Simulation summary

formula & case & method & result \\
\hline
H-covered Si(001)-2×1 & reaction Si2H6(g) + H* → Si2H5* + H2(g) (exchange with a surface group; the molecule's Si atom gives one of its own H atoms to the leaving group, and takes the surface's) at a surface Ge atom next to Ge, cell cross-section 2.36 nm² parallel to the surface & r2SCAN+rVV10 & TS distance between the Si and Ge atoms that become bonded 3.78 Å; TS distance between the Si and H atoms that become bonded 2.68 Å; d(H–H) at the TS (bond formed) 1.09 Å; transition-state interatomic distance of the Si–H bond broken in the reaction, smaller of two values 1.55 Å; TS bond length of the longer of the two Si–H bonds that are cleaved 1.65 Å; transition-state interatomic distance of the Ge–H bond broken in the reaction 1.54 Å \\
clean strained Ge(001)-(2×1), ε$_∥$ = −3.0% & reaction SiH2Cl2(g) → SiHCl2* + H* (dissociative adsorption) at the two atoms of one dimer (bare Ge and bare Ge), cell cross-section 2.41 nm² parallel to the surface & r2SCAN+rVV10 & TS distance between the Si and Ge atoms that become bonded 2.81 Å; TS distance between the H and Ge atoms that become bonded 1.80 Å; transition-state interatomic distance of the Si–H bond broken in the reaction 1.62 Å; minimum possible magnitude of the imaginary frequency at the saddle point 152 cm⁻¹ \\